Relaxed structures from a DFT study of SiF3N(CH3)2 adsorbed on Si-terminated ZrSi2(021) (axes c < a < b)

They can include metastable forms and reference structures, such as a clean host or a free molecule. Learned potentials proposed many of the starting structures, and made any amorphous part.

A slab (C2F3H6NSi37Zr18), relaxed in rev-vdW-DF2 with the first 30 atoms held:
67
Lattice="9.9472 0 0 -3.7619 9.2084 0 0 0 27.5" pbc="T T F"
Si 2.498 0.55 6
Si 4.559 3.619 6
Si 6.621 6.689 6
Si 7.399 1.712 6.352
Si -0.487 4.781 6.352
Si 1.575 7.851 6.352
Zr 9.669 0.187 7.045
Zr 1.783 3.256 7.045
Zr 3.845 6.326 7.045
Zr 4.782 1.242 7.301
Zr 6.844 4.311 7.301
Zr -1.041 7.381 7.301
Si -0.833 2.787 7.993
Si 1.229 5.856 7.993
Si 3.291 8.926 7.993
Si 2.007 0.879 8.345
Si 4.068 3.949 8.345
Si 6.13 7.018 8.345
Si 5.917 2.707 9.291
Si -1.969 5.777 9.291
Si 0.093 8.846 9.291
Si 8.756 0.8 9.642
Si 0.871 3.869 9.642
Si 2.932 6.939 9.642
Zr 3.141 2.345 10.335
Zr 5.202 5.414 10.335
Zr -2.683 8.484 10.335
Zr 6.14 0.33 10.591
Zr 8.202 3.4 10.591
Zr 0.316 6.469 10.591
Si 0.515 1.881 11.281
Si 2.577 4.953 11.284
Si 4.636 8.019 11.284
Si 5.396 3.057 11.664
Si -2.489 6.127 11.664
Si -0.425 9.194 11.662
Si 7.226 1.826 12.596
Si -0.658 4.898 12.596
Si 1.407 7.964 12.579
Si 2.264 2.938 13.006
Si 4.325 6.004 13.012
Si -3.563 9.071 13.006
Zr 4.561 1.388 13.638
Zr 6.624 4.459 13.638
Zr -1.26 7.531 13.638
Zr -0.39 2.489 13.872
Zr 1.669 5.568 13.881
Zr 3.724 8.627 13.881
Si 1.817 1.007 14.53
Si 3.879 4.072 14.534
Si 5.944 7.147 14.535
Si 7.028 1.968 14.933
Si -0.864 5.028 14.933
Si 1.199 8.103 14.937
H 3.844 1.132 17.108
H -1.297 8.307 17.105
H 5.526 1.059 17.692
F 1.943 6.017 17.686
H -0.608 6.77 17.685
F 3.407 8.175 17.696
N 0.724 8.42 17.696
C 4.512 0.671 17.856
C -0.623 7.855 17.853
Si 2.068 7.506 18.215
H 4.166 0.974 18.861
H -1.033 8.061 18.858
F 2.206 7.404 19.797

A slab (C2F3H6NSi37Zr18), relaxed in rev-vdW-DF2 with the first 30 atoms held:
67
Lattice="9.9472 0 0 -3.7619 9.2084 0 0 0 27.5" pbc="T T F"
Si 2.498 0.55 6
Si 4.559 3.619 6
Si 6.621 6.689 6
Si 7.399 1.712 6.352
Si -0.487 4.781 6.352
Si 1.575 7.851 6.352
Zr 9.669 0.187 7.045
Zr 1.783 3.256 7.045
Zr 3.845 6.326 7.045
Zr 4.782 1.242 7.301
Zr 6.844 4.311 7.301
Zr -1.041 7.381 7.301
Si -0.833 2.787 7.993
Si 1.229 5.856 7.993
Si 3.291 8.926 7.993
Si 2.007 0.879 8.345
Si 4.068 3.949 8.345
Si 6.13 7.018 8.345
Si 5.917 2.707 9.291
Si -1.969 5.777 9.291
Si 0.093 8.846 9.291
Si 8.756 0.8 9.642
Si 0.871 3.869 9.642
Si 2.932 6.939 9.642
Zr 3.141 2.345 10.335
Zr 5.202 5.414 10.335
Zr -2.683 8.484 10.335
Zr 6.14 0.33 10.591
Zr 8.202 3.4 10.591
Zr 0.316 6.469 10.591
Si 0.514 1.881 11.278
Si 2.577 4.95 11.28
Si 4.639 8.021 11.278
Si 5.394 3.058 11.668
Si -2.493 6.126 11.668
Si -0.428 9.199 11.668
Si 7.224 1.829 12.581
Si -0.661 4.899 12.596
Si 1.4 7.968 12.596
Si 2.262 2.932 13.007
Si 4.327 6.005 13.007
Si -3.562 9.074 13.003
Zr -1.264 7.531 13.643
Zr 4.567 1.392 13.652
Zr 6.624 4.455 13.652
Zr -0.397 2.491 13.864
Zr 1.671 5.559 13.87
Zr 3.73 8.634 13.864
Si 1.81 1.007 14.535
Si 3.876 4.078 14.531
Si 5.938 7.152 14.535
Si 7.047 1.949 14.936
Si -0.857 5.036 14.933
Si 1.2 8.098 14.933
H -0.673 1.942 17.194
H 4.125 9.105 17.201
F 4.591 2.052 17.628
F 6.057 4.21 17.609
N 7.261 1.817 17.807
H -1.358 3.468 17.809
H 2.454 9.182 17.819
C 7.234 0.36 17.963
C 8.605 2.38 17.957
Si 5.896 2.748 18.201
H 7.599 0.055 18.96
H 9.028 2.156 18.953
F 5.647 2.931 19.762

A slab (C2F3H6NSi37Zr18), relaxed in rev-vdW-DF2 with the first 30 atoms held:
67
Lattice="9.9472 0 0 -3.7619 9.2084 0 0 0 27.5" pbc="T T F"
Si 2.498 0.55 6
Si 4.559 3.619 6
Si 6.621 6.689 6
Si 7.399 1.712 6.352
Si -0.487 4.781 6.352
Si 1.575 7.851 6.352
Zr 9.669 0.187 7.045
Zr 1.783 3.256 7.045
Zr 3.845 6.326 7.045
Zr 4.782 1.242 7.301
Zr 6.844 4.311 7.301
Zr -1.041 7.381 7.301
Si -0.833 2.787 7.993
Si 1.229 5.856 7.993
Si 3.291 8.926 7.993
Si 2.007 0.879 8.345
Si 4.068 3.949 8.345
Si 6.13 7.018 8.345
Si 5.917 2.707 9.291
Si -1.969 5.777 9.291
Si 0.093 8.846 9.291
Si 8.756 0.8 9.642
Si 0.871 3.869 9.642
Si 2.932 6.939 9.642
Zr 3.141 2.345 10.335
Zr 5.202 5.414 10.335
Zr -2.683 8.484 10.335
Zr 6.14 0.33 10.591
Zr 8.202 3.4 10.591
Zr 0.316 6.469 10.591
Si 0.513 1.88 11.278
Si 2.573 4.953 11.297
Si 4.639 8.024 11.278
Si 5.396 3.057 11.657
Si -2.482 6.128 11.66
Si -0.426 9.188 11.661
Si 7.223 1.829 12.59
Si -0.649 4.9 12.597
Si 1.405 7.956 12.597
Si 2.243 2.933 12.996
Si 4.32 6.024 12.994
Si -3.557 9.072 13.017
Zr 4.557 1.395 13.625
Zr 6.619 4.462 13.621
Zr -1.257 7.525 13.648
Zr -0.398 2.49 13.866
Zr 1.673 5.556 13.943
Zr 3.731 8.634 13.868
Si 3.925 4.052 14.439
Si 1.819 1.019 14.541
Si 5.935 7.139 14.535
Si 7.024 1.961 14.927
Si -0.892 5.023 14.928
Si 1.196 8.132 14.928
F 1.872 5.351 16.675
H 6.071 4.036 17.099
H 4.255 2.317 17.194
H 5.76 5.656 17.775
F 3.579 6.945 17.774
H 2.685 2.759 17.9
N 4.124 4.317 17.868
C 5.558 4.585 17.91
Si 2.938 5.5 17.876
C 3.771 2.905 17.994
H 5.992 4.259 18.872
H 4.095 2.501 18.97
F 1.995 5.457 19.156

A slab (C2F3H6NSi37Zr18), relaxed in rev-vdW-DF2 with the first 30 atoms held:
67
Lattice="9.9472 0 0 -3.7619 9.2084 0 0 0 27.5" pbc="T T F"
Si 2.498 0.55 6
Si 4.559 3.619 6
Si 6.621 6.689 6
Si 7.399 1.712 6.352
Si -0.487 4.781 6.352
Si 1.575 7.851 6.352
Zr 9.669 0.187 7.045
Zr 1.783 3.256 7.045
Zr 3.845 6.326 7.045
Zr 4.782 1.242 7.301
Zr 6.844 4.311 7.301
Zr -1.041 7.381 7.301
Si -0.833 2.787 7.993
Si 1.229 5.856 7.993
Si 3.291 8.926 7.993
Si 2.007 0.879 8.345
Si 4.068 3.949 8.345
Si 6.13 7.018 8.345
Si 5.917 2.707 9.291
Si -1.969 5.777 9.291
Si 0.093 8.846 9.291
Si 8.756 0.8 9.642
Si 0.871 3.869 9.642
Si 2.932 6.939 9.642
Zr 3.141 2.345 10.335
Zr 5.202 5.414 10.335
Zr -2.683 8.484 10.335
Zr 6.14 0.33 10.591
Zr 8.202 3.4 10.591
Zr 0.316 6.469 10.591
Si 0.515 1.881 11.28
Si 2.577 4.952 11.278
Si 4.638 8.02 11.278
Si 5.393 3.056 11.668
Si -2.49 6.13 11.668
Si -0.429 9.197 11.668
Si 7.224 1.83 12.596
Si -0.662 4.898 12.596
Si 1.4 7.968 12.581
Si 2.265 2.936 13.007
Si 4.323 6.005 13.003
Si -3.561 9.071 13.007
Zr 6.621 4.461 13.643
Zr 4.562 1.385 13.652
Zr -1.257 7.531 13.652
Zr -0.391 2.49 13.87
Zr 1.668 5.565 13.863
Zr 3.726 8.629 13.864
Si 1.814 1.008 14.531
Si 3.876 4.082 14.536
Si 5.934 7.146 14.535
Si 7.028 1.966 14.933
Si -0.862 5.028 14.933
Si 1.222 8.087 14.936
H 2.044 6.02 17.202
H 3.441 8.058 17.2
F 3.993 1.132 17.617
F -1.242 8.186 17.622
H 6.523 0.379 17.814
H 0.374 6.103 17.818
N 1.426 7.942 17.81
C 1.393 6.485 17.964
C 2.773 8.499 17.962
Si 0.063 8.876 18.203
H 1.756 6.177 18.96
H 3.192 8.274 18.958
F -0.19 9.053 19.764

A slab (C2F3H6NSi37Zr18), relaxed in rev-vdW-DF2 with the first 30 atoms held:
67
Lattice="9.9472 0 0 -3.7619 9.2084 0 0 0 27.5" pbc="T T F"
Si 2.498 0.55 6
Si 4.559 3.619 6
Si 6.621 6.689 6
Si 7.399 1.712 6.352
Si -0.487 4.781 6.352
Si 1.575 7.851 6.352
Zr 9.669 0.187 7.045
Zr 1.783 3.256 7.045
Zr 3.845 6.326 7.045
Zr 4.782 1.242 7.301
Zr 6.844 4.311 7.301
Zr -1.041 7.381 7.301
Si -0.833 2.787 7.993
Si 1.229 5.856 7.993
Si 3.291 8.926 7.993
Si 2.007 0.879 8.345
Si 4.068 3.949 8.345
Si 6.13 7.018 8.345
Si 5.917 2.707 9.291
Si -1.969 5.777 9.291
Si 0.093 8.846 9.291
Si 8.756 0.8 9.642
Si 0.871 3.869 9.642
Si 2.932 6.939 9.642
Zr 3.141 2.345 10.335
Zr 5.202 5.414 10.335
Zr -2.683 8.484 10.335
Zr 6.14 0.33 10.591
Zr 8.202 3.4 10.591
Zr 0.316 6.469 10.591
Si 0.511 1.884 11.297
Si 2.577 4.954 11.278
Si 4.636 8.018 11.278
Si 5.404 3.058 11.66
Si -2.488 6.119 11.66
Si -0.428 9.196 11.657
Si 7.237 1.83 12.597
Si -0.658 4.886 12.597
Si 1.4 7.969 12.59
Si 2.257 2.952 12.996
Si 4.326 6 13.017
Si -3.58 9.07 12.995
Zr 4.556 1.392 13.624
Zr 6.63 4.456 13.649
Zr -1.265 7.533 13.622
Zr -0.388 2.488 13.944
Zr 1.668 5.566 13.866
Zr 3.727 8.628 13.867
Si 1.858 0.973 14.44
Si 3.868 4.069 14.541
Si 5.944 7.152 14.534
Si 6.994 1.955 14.927
Si -0.864 5.065 14.929
Si 1.202 8.103 14.928
F -0.129 2.371 16.668
H -1.201 8.133 17.066
H 3.547 1.226 17.229
H -2.825 7.846 17.74
F 8.92 0.237 17.8
N 1.628 0.631 17.89
Si 0.109 1.338 17.885
C -1.89 8.401 17.887
C 2.831 1.447 18.04
H 2.591 2.519 17.988
H -1.43 8.08 18.839
H 3.324 1.247 19.007
F -0.167 2.26 19.151
